1. cubic Tc$_{2}$TiV (Fm$\bar{3}$m, #225), spin-orbit: if heavy: r²SCAN phonon-limited resistivity at 300 K along the best direction in r2SCAN, with any correction for spin-orbit coupling 9.04 μΩ cm, ratio of the highest to the lowest resistivity by direction in r2SCAN, with any correction for spin-orbit coupling 1.00, phonon-limited resistivity at 77 K by Ziman's formula 0.87 μΩ cm, rise of the phonon-limited resistivity with temperature at 300 K in r2SCAN, with any correction for spin-orbit coupling 0.390 % per K, Drude lifetime of the electrons at 300 K in r2SCAN, with any correction for spin-orbit coupling 11.6 fs, plasma energy in r2SCAN, with any correction for spin-orbit coupling 6.83 eV
2. rhombohedral In$_{3}$Se$_{4}$ (R$\bar{3}$m, #166), spin-orbit: if heavy: r²SCAN phonon-limited resistivity at 300 K along the best direction in r2SCAN, with any correction for spin-orbit coupling 70.08 μΩ cm, ratio of the highest to the lowest resistivity by direction in r2SCAN, with any correction for spin-orbit coupling 7.52, phonon-limited resistivity at 77 K by Ziman's formula 22.41 μΩ cm, rise of the phonon-limited resistivity with temperature at 300 K in r2SCAN, with any correction for spin-orbit coupling 0.340 % per K, Drude lifetime of the electrons at 300 K in r2SCAN, with any correction for spin-orbit coupling 4.5 fs, plasma energy in r2SCAN, with any correction for spin-orbit coupling 3.31 eV
3. monoclinic LiN$_{4}$Ti$_{3}$ (C2/m, #12), spin-orbit: if heavy: r²SCAN phonon-limited resistivity at 300 K along the best direction in r2SCAN, with any correction for spin-orbit coupling 26.38 μΩ cm, ratio of the highest to the lowest resistivity by direction in r2SCAN, with any correction for spin-orbit coupling 1.39, phonon-limited resistivity at 77 K by Ziman's formula in r2SCAN, with any correction for spin-orbit coupling 1.87 μΩ cm, rise of the phonon-limited resistivity with temperature at 300 K 0.473 % per K, Drude lifetime of the electrons at 300 K in r2SCAN, with any correction for spin-orbit coupling 10.8 fs, plasma energy in r2SCAN, with any correction for spin-orbit coupling 3.87 eV
4. hexagonal In$_{2}$PS (P$\bar{6}$m2, #187), spin-orbit: if heavy: r²SCAN phonon-limited resistivity at 300 K along the best direction in r2SCAN, with any correction for spin-orbit coupling 31.42 μΩ cm, ratio of the highest to the lowest resistivity by direction in r2SCAN, with any correction for spin-orbit coupling 1.12, phonon-limited resistivity at 77 K by Ziman's formula in r2SCAN, with any correction for spin-orbit coupling 4.44 μΩ cm, rise of the phonon-limited resistivity with temperature at 300 K in r2SCAN, with any correction for spin-orbit coupling 0.371 % per K, Drude lifetime of the electrons at 300 K in r2SCAN, with any correction for spin-orbit coupling 8.2 fs, plasma energy in r2SCAN, with any correction for spin-orbit coupling 4.27 eV
5. trigonal Al$_{17}$Ga$_{3}$Mo$_{4}$ (P321, #150), spin-orbit: if heavy: r²SCAN phonon-limited resistivity at 300 K along the best direction in r2SCAN, with any correction for spin-orbit coupling 12.10 μΩ cm, ratio of the highest to the lowest resistivity by direction in r2SCAN, with any correction for spin-orbit coupling 1.47, phonon-limited resistivity at 77 K by Ziman's formula in r2SCAN, with any correction for spin-orbit coupling 1.26 μΩ cm, rise of the phonon-limited resistivity with temperature at 300 K in r2SCAN, with any correction for spin-orbit coupling 0.403 % per K, Drude lifetime of the electrons at 300 K in r2SCAN, with any correction for spin-orbit coupling 24.9 fs, plasma energy in r2SCAN, with any correction for spin-orbit coupling 3.81 eV
6. Ti2AlC (R-3m): r²SCAN phonon-limited resistivity at 300 K along the best direction in r2SCAN, with any correction for spin-orbit coupling 10.64 μΩ cm
7. rhombohedral Ba$_{4}$O$_{3}$ (R$\bar{3}$m, #166): r²SCAN phonon-limited resistivity at 300 K along the best direction in r2SCAN, with any correction for spin-orbit coupling 63.87 μΩ cm
8. tetragonal AlCu$_{3}$ (I4/mmm, #139), spin-orbit: if heavy: r²SCAN phonon-limited resistivity at 300 K along the best direction in r2SCAN, with any correction for spin-orbit coupling 4.17 μΩ cm, ratio of the highest to the lowest resistivity by direction in r2SCAN, with any correction for spin-orbit coupling 1.11, phonon-limited resistivity at 77 K by Ziman's formula in r2SCAN, with any correction for spin-orbit coupling 0.65 μΩ cm, rise of the phonon-limited resistivity with temperature at 300 K in r2SCAN, with any correction for spin-orbit coupling 0.368 % per K, Drude lifetime of the electrons at 300 K in r2SCAN, with any correction for spin-orbit coupling 14.8 fs, plasma energy in r2SCAN, with any correction for spin-orbit coupling 8.77 eV
9. hexagonal B$_{5}$BeTi$_{3}$ (P$\bar{6}$2m, #189), spin-orbit: if heavy: r²SCAN phonon-limited resistivity at 300 K along the best direction in r2SCAN, with any correction for spin-orbit coupling 6.92 μΩ cm, ratio of the highest to the lowest resistivity by direction in r2SCAN, with any correction for spin-orbit coupling 1.61, phonon-limited resistivity at 77 K by Ziman's formula in r2SCAN, with any correction for spin-orbit coupling 0.23 μΩ cm, rise of the phonon-limited resistivity with temperature at 300 K 0.533 % per K, Drude lifetime of the electrons at 300 K in r2SCAN, with any correction for spin-orbit coupling 29.8 fs, plasma energy in r2SCAN, with any correction for spin-orbit coupling 4.56 eV
10. tetragonal Ga$_{5}$Ge$_{2}$N$_{8}$Zn (P$\bar{4}$2m, #111), spin-orbit: if heavy: r²SCAN phonon-limited resistivity at 300 K along the best direction in r2SCAN, with any correction for spin-orbit coupling 36.82 μΩ cm, ratio of the highest to the lowest resistivity by direction in r2SCAN, with any correction for spin-orbit coupling 2.14, phonon-limited resistivity at 77 K by Ziman's formula in r2SCAN, with any correction for spin-orbit coupling 4.20 μΩ cm, rise of the phonon-limited resistivity with temperature at 300 K 0.444 % per K, Drude lifetime of the electrons at 300 K in r2SCAN, with any correction for spin-orbit coupling 12.3 fs, plasma energy in r2SCAN, with any correction for spin-orbit coupling 2.99 eV
11. hexagonal B$_{6}$ScZr$_{2}$ (P6/mmm, #191), spin-orbit: if heavy: r²SCAN phonon-limited resistivity at 300 K along the best direction in r2SCAN, with any correction for spin-orbit coupling 6.09 μΩ cm, ratio of the highest to the lowest resistivity by direction in r2SCAN, with any correction for spin-orbit coupling 1.25, phonon-limited resistivity at 77 K by Ziman's formula in r2SCAN, with any correction for spin-orbit coupling 0.26 μΩ cm, rise of the phonon-limited resistivity with temperature at 300 K in r2SCAN, with any correction for spin-orbit coupling 0.532 % per K, Drude lifetime of the electrons at 300 K 27.9 fs, plasma energy in r2SCAN 5.18 eV
12. hexagonal B$_{4}$MgTi (P6/mmm, #191), spin-orbit: if heavy: r²SCAN phonon-limited resistivity at 300 K along the best direction in r2SCAN, with any correction for spin-orbit coupling 6.26 μΩ cm, ratio of the highest to the lowest resistivity by direction in r2SCAN, with any correction for spin-orbit coupling 1.15, phonon-limited resistivity at 77 K by Ziman's formula in r2SCAN, with any correction for spin-orbit coupling 0.16 μΩ cm, rise of the phonon-limited resistivity with temperature at 300 K in r2SCAN, with any correction for spin-orbit coupling 0.587 % per K, Drude lifetime of the electrons at 300 K in r2SCAN, with any correction for spin-orbit coupling 35.6 fs, plasma energy in r2SCAN, with any correction for spin-orbit coupling 4.48 eV
13. Zr2Rh (I4/mmm), spin-orbit: if heavy: r²SCAN phonon-limited resistivity at 300 K along the best direction in r2SCAN, with any correction for spin-orbit coupling 29.11 μΩ cm, ratio of the highest to the lowest resistivity by direction in r2SCAN, with any correction for spin-orbit coupling 1.50, phonon-limited resistivity at 77 K by Ziman's formula in r2SCAN, with any correction for spin-orbit coupling 5.85 μΩ cm, rise of the phonon-limited resistivity with temperature at 300 K in r2SCAN, with any correction for spin-orbit coupling 0.353 % per K, Drude lifetime of the electrons at 300 K in r2SCAN, with any correction for spin-orbit coupling 9.0 fs, plasma energy in r2SCAN, with any correction for spin-orbit coupling 4.08 eV
14. rhombohedral Be$_{15}$LiPd$_{2}$ (R$\bar{3}$m, #166): r²SCAN phonon-limited resistivity at 300 K along the best direction in r2SCAN, with any correction for spin-orbit coupling 14.08 μΩ cm
15. tetragonal Mg$_{4}$PdRh (P4/nbm, #125): r²SCAN phonon-limited resistivity at 300 K along the best direction in r2SCAN, with any correction for spin-orbit coupling 4.97 μΩ cm
16. monoclinic CuNi$_{3}$P$_{8}$ (C2/m, #12), spin-orbit: if heavy: r²SCAN phonon-limited resistivity at 300 K along the best direction in r2SCAN, with any correction for spin-orbit coupling 14.29 μΩ cm, ratio of the highest to the lowest resistivity by direction in r2SCAN, with any correction for spin-orbit coupling 1.79, phonon-limited resistivity at 77 K by Ziman's formula 1.76 μΩ cm, rise of the phonon-limited resistivity with temperature at 300 K in r2SCAN, with any correction for spin-orbit coupling 0.412 % per K, Drude lifetime of the electrons at 300 K in r2SCAN, with any correction for spin-orbit coupling 21.6 fs, plasma energy in r2SCAN, with any correction for spin-orbit coupling 3.48 eV
17. YZrPd6 (P4/mmm): r²SCAN phonon-limited resistivity at 300 K along the best direction in r2SCAN, with any correction for spin-orbit coupling 5.98 μΩ cm
18. hexagonal BeScSi (P6$_{3}$/mmc, #194), spin-orbit: if heavy: r²SCAN phonon-limited resistivity at 300 K along the best direction in r2SCAN, with any correction for spin-orbit coupling 12.96 μΩ cm, ratio of the highest to the lowest resistivity by direction in r2SCAN, with any correction for spin-orbit coupling 1.35, phonon-limited resistivity at 77 K by Ziman's formula in r2SCAN, with any correction for spin-orbit coupling 0.91 μΩ cm, rise of the phonon-limited resistivity with temperature at 300 K in r2SCAN, with any correction for spin-orbit coupling 0.433 % per K, Drude lifetime of the electrons at 300 K in r2SCAN, with any correction for spin-orbit coupling 15.3 fs, plasma energy in r2SCAN, with any correction for spin-orbit coupling 4.75 eV
19. Zr2CS MAX phase (P63/mmc), spin-orbit: if heavy: r²SCAN phonon-limited resistivity at 300 K along the best direction in r2SCAN, with any correction for spin-orbit coupling 13.27 μΩ cm, ratio of the highest to the lowest resistivity by direction in r2SCAN, with any correction for spin-orbit coupling 2.08, phonon-limited resistivity at 77 K by Ziman's formula in r2SCAN, with any correction for spin-orbit coupling 1.31 μΩ cm, rise of the phonon-limited resistivity with temperature at 300 K in r2SCAN, with any correction for spin-orbit coupling 0.435 % per K, Drude lifetime of the electrons at 300 K in r2SCAN, with any correction for spin-orbit coupling 28.6 fs, plasma energy in r2SCAN, with any correction for spin-orbit coupling 3.27 eV
20. Ba2N (R-3m): r²SCAN phonon-limited resistivity at 300 K along the best direction in r2SCAN, with any correction for spin-orbit coupling 44.56 μΩ cm
21. rhombohedral B$_{2}$Cr (R$\bar{3}$m, #166), spin-orbit: if heavy: r²SCAN phonon-limited resistivity at 300 K along the best direction in r2SCAN, with any correction for spin-orbit coupling 8.13 μΩ cm, ratio of the highest to the lowest resistivity by direction in r2SCAN, with any correction for spin-orbit coupling 2.05, phonon-limited resistivity at 77 K by Ziman's formula in r2SCAN, with any correction for spin-orbit coupling 0.52 μΩ cm, rise of the phonon-limited resistivity with temperature at 300 K in r2SCAN, with any correction for spin-orbit coupling 0.472 % per K, Drude lifetime of the electrons at 300 K in r2SCAN, with any correction for spin-orbit coupling 18.7 fs, plasma energy in r2SCAN, with any correction for spin-orbit coupling 4.60 eV
22. La3Ni4P4 (Immm): r²SCAN phonon-limited resistivity at 300 K along the best direction in r2SCAN, with any correction for spin-orbit coupling 80.01 μΩ cm
23. Rh3Zn2Si (P-3m1), spin-orbit: if heavy: r²SCAN phonon-limited resistivity at 300 K along the best direction in r2SCAN, with any correction for spin-orbit coupling 4.48 μΩ cm, ratio of the highest to the lowest resistivity by direction in r2SCAN, with any correction for spin-orbit coupling 2.45, phonon-limited resistivity at 77 K by Ziman's formula 0.82 μΩ cm, rise of the phonon-limited resistivity with temperature at 300 K in r2SCAN, with any correction for spin-orbit coupling 0.370 % per K, Drude lifetime of the electrons at 300 K in r2SCAN, with any correction for spin-orbit coupling 41.6 fs, plasma energy in r2SCAN, with any correction for spin-orbit coupling 4.59 eV
24. hexagonal BeSiY (P6$_{3}$/mmc, #194), spin-orbit: if heavy: r²SCAN phonon-limited resistivity at 300 K along the best direction in r2SCAN, with any correction for spin-orbit coupling 15.10 μΩ cm, ratio of the highest to the lowest resistivity by direction in r2SCAN, with any correction for spin-orbit coupling 1.31, phonon-limited resistivity at 77 K by Ziman's formula in r2SCAN, with any correction for spin-orbit coupling 1.33 μΩ cm, rise of the phonon-limited resistivity with temperature at 300 K in r2SCAN, with any correction for spin-orbit coupling 0.425 % per K, Drude lifetime of the electrons at 300 K in r2SCAN, with any correction for spin-orbit coupling 14.6 fs, plasma energy in r2SCAN, with any correction for spin-orbit coupling 4.51 eV